DFT results

Within HSE06 with r2SCAN's spin-orbit shift, a TeO2/BiTeBr heterobilayer is found to have a theoretical band gap of TeO2 of 3.67 eV.